Simulation summary

Formula & System & Functional & Ionization potential [eV] \\
\hline
ZrO$_2$ (zirconium oxide) & (100) thin film, roughly 8 angstroms thick & PBEsol & 7.34 \\